Q: What does DFT-r2SCAN give for Mg4Ir7As6 [Im-3m]?
A: The Drude plasma frequency is 2.7 eV, the ⟨v_F²⟩^(1/2) is 0.35 ×10⁶ m/s, the ħω_ln is 12 meV, the α²F(ω)/ω-weighted RMS phonon energy is 15 meV, the electron-phonon coupling constant λ times mean square phonon energy is 150 meV² and the energy below which phonons contribute 50% of the EPC constant λ is 13 meV.